Computed values

* monoclinic KCoF<sub>4</sub> (Cm): r2SCAN formation energy from the elements -2.5 eV/atom
* tetragonal Pb<sub>2</sub>HfTiO<sub>6</sub> (P4mm): the Wannier-Mott model (on r2SCAN's masses and permittivity) Wannier–Mott exciton Rydberg energy Ry* 0.088 eV, Wannier-Mott exciton radius 14.1 angstrom
* Cs2YInCl6 (Fm-3m): HSE06 calculated band gap 4.1 eV
* orthorhombic Ba<sub>4</sub>CoO<sub>5</sub> (Cmcm): r2SCAN+U site magnetic moment (max.) 0.94 Bohr magnetons, magnetic polarization J 0.00 T, energy of the lowest non-ferromagnetic order relative to the ferromagnetic state -2 meV per magnetic atom
* Eu2AlH6Cl (P-3m1): r2SCAN+U, with Eu²⁺ and U = 5 eV energy position of the first unoccupied 4f state from r²SCAN+U 9.3 eV, highest filled 4f level in r2SCAN+U -1.1 eV
* LuCo4Ge2 (P42/mnm), double counting: fixed, kelvin: 600: PBEsol+DMFT at 600 K with a fixed double counting relative DMFT spectral weight of the magnetic ions at the poorer gap edge (taken as 0 for no gap or a gap set by a wide band) 0.0 %
* orthorhombic BaNi<sub>5</sub>As<sub>3</sub> (Cmcm): r2SCAN formation energy from the elements -0.5 eV/atom
* monoclinic NiP<sub>2</sub> (P2<sub>1</sub>/c): r2SCAN crystal density 4.77 g/cm³, energy relative to competing phases 118 meV per atom, cohesive energy per atom 4.13 eV/atom, density of states at the Fermi energy 0.08 per eV per atom; vs experiment: NiP2 (C2/c): density = 4.62 g/cm³